First-principles data

| Formula | Case | Method | Remark | Energy relative to O on the surface [eV] |
|---|---|---|---|---|
| subsurface interstitial O under the N-terminated ε-TaN(10-11) surface | 4.8 O/nm² adlayer (4 per cell), weakest-bound atom placed in its most stable position at most 2.15 Å beneath the surface, all others adsorbed | BEEF-vdW on rescaled rev-vdW-DF2 geometries | the same calculation in rev-vdW-DF2 missed its lab check on pure metals; metastable, as a structure with another adatom moved lies lower | 1.65 |
| O incorporated interstitially just under the mixed Si–Ti termination of Ti5Si3(0001) | adsorbate density 4.2 O nm⁻² (2/cell), lowest-energy position of the weakest-bound atom for depths from 2.15 to 4.3 Å, remaining adsorbates on the surface | rev-vdW-DF2 | this method missed its lab check on pure metals; run without spin, though it may be magnetic | -2.38 |